First-principles data

According to HSE06-D3(BJ) on r2SCAN+rVV10 geometries, a parallel bilayer of BN in Ab Ab stacking (under a normal load of 0.5 GPa, stacking sequence read from the bottom, uppercase = anion) (remark: not checked against measurements; sensitive to the layer spacing, which this method didn't relax) has an energy (enthalpy) relative to Ab Bc stacking of 26.60 meV per unit cell.